Computed values

## V_As close to the interface of Al2O3 and As-terminated In0.5Ga0.5As(001), 6.8 Å from interface 1 toward the In0.5Ga0.5As bulk, top As-terminated (001) In0.5Ga0.5As/Al2O3 boundary, bonds to 2 Ga + 2 In
hybrid DFT (HSE06) results
remark: one site in one model; this method missed its lab check
Fermi contact coupling of 115In at the atom carrying the most spin, charge state +2: 643.1 MHz